Computed values

When Ga2AlAs2Sb (P3m1) is calculated with GGA-PBEsol, the lowest zone-center optical phonon frequency (negative if imaginary) is 42.92 cm⁻¹.
We ran PET-OMat-S+D3(BJ) (machine-learned potential) on HfSiC2 (P3m1) and found that its lowest zone-center optical phonon frequency (negative if imaginary) is 34.35 cm⁻¹.
When LaLuO3 (P3m1) (+1.5% biaxial strain parallel to (0001)) is calculated with GGA-PBEsol, the lowest zone-center optical phonon frequency (negative if imaginary) is 99.27 cm⁻¹ and the average electronic part of the relative permittivity is 4.615.
We ran Stillinger-Weber (force field) on Hg2Zn2S3Se (P3m1) and found that its lowest zone-center optical phonon frequency (negative if imaginary) is 40.84 cm⁻¹.
When NbWO5 (I4mm) is calculated with CHGNet 0.3.0 (machine-learned potential), the lowest zone-center optical phonon frequency (negative if imaginary) is -176.9 cm⁻¹.
We ran GGA-PBE on Al2PAs (R3m) and found that its lowest zone-center optical phonon frequency (negative if imaginary) is 90.40 cm⁻¹.
We ran r²SCAN on Sn2CGe (P-4m2) (pressure: 6 GPa) and found that its lowest zone-center optical phonon frequency (negative if imaginary) is 71.30 cm⁻¹.
We ran GFN1-xTB (tight binding) on wurtzite AlAs (P6_3mc) (+2% biaxial strain parallel to (0001)) and found that its lowest zone-center optical phonon frequency (negative if imaginary) is 42.96 cm⁻¹.
We ran GGA-PBE on Na4AsBr (I4/mmm) (under biaxial strain of -3% in the (001) plane, other dimensions fixed) and found that its lowest zone-center optical phonon frequency (negative if imaginary) is 49.49 cm⁻¹.
We ran CHGNet 0.3.0 (machine-learned potential) on a 2D sheet of NbSe2 and found that its lowest zone-center optical phonon frequency (negative if imaginary) is 77.48 cm⁻¹.
When MgCdS2 (R3m) (+2% biaxial strain in the (0001) plane) is calculated with RPBE, the lowest zone-center optical phonon frequency (negative if imaginary) is 60.95 cm⁻¹.
We ran MACE-MPA-0 (machine-learned potential) on Pb2HgB2O6 (R-3m) and found that its lowest zone-center optical phonon frequency (negative if imaginary) is -76.23 cm⁻¹.
When Sr2HfSnO6 (C2/m) (pressure: 8 GPa) is calculated with GGA-PBEsol, the lowest zone-center optical phonon frequency (negative if imaginary) is 80.12 cm⁻¹, the average electronic part of the relative permittivity is 4.230 and the long-wavelength index of refraction (isotropic average) is 2.057.
When FePt2 (I4/mmm) is calculated with EAM (force field), the lowest zone-center optical phonon frequency (negative if imaginary) is 93.86 cm⁻¹.
We ran GGA-PBEsol on a sheet of GeC and found that its lowest zone-center optical phonon frequency (negative if imaginary) is 284.9 cm⁻¹.
When Al3As2P (P3m1) is calculated with PET-MAD-S 1.6+D3(BJ) (machine-learned potential), the lowest zone-center optical phonon frequency (negative if imaginary) is 68.16 cm⁻¹.
When Cu2ScGaO4 (P-3m1) is calculated with SevenNet-l3i5+D3(BJ) (machine-learned potential), the lowest zone-center optical phonon frequency (negative if imaginary) is 49.20 cm⁻¹.
We ran MACE-MPA-0 (machine-learned potential) on MgNiPCl (I-4m2) and found that its lowest zone-center optical phonon frequency (negative if imaginary) is -91.75 cm⁻¹.
We ran r²SCAN on Cu2InGaO4 (C2/m) and found that its lowest zone-center optical phonon frequency (negative if imaginary) is 97.43 cm⁻¹.
We ran GFN1-xTB (tight binding) on AlGa2PAs2 (Imm2) and found that its lowest zone-center optical phonon frequency (negative if imaginary) is 63.61 cm⁻¹.
We ran GGA-PBEsol on TaAs (I41md) (+3% biaxial strain in the (110) plane) and found that its lowest zone-center optical phonon frequency (negative if imaginary) is 114.3 cm⁻¹.
When In4GaN5 (R-3m) is calculated with MACE-MPA-0 (machine-learned potential), the lowest zone-center optical phonon frequency (negative if imaginary) is 45.01 cm⁻¹.
When B4As3Sb (Cm) (-3% biaxial strain parallel to (001)) is calculated with GGA-PBEsol, the lowest zone-center optical phonon frequency (negative if imaginary) is 107.9 cm⁻¹.
When GeSi3 (Fmm2) (under uniaxial strain of -1.5% in the [001] direction) is calculated with GFN1-xTB (tight binding), the lowest zone-center optical phonon frequency (negative if imaginary) is 100.6 cm⁻¹.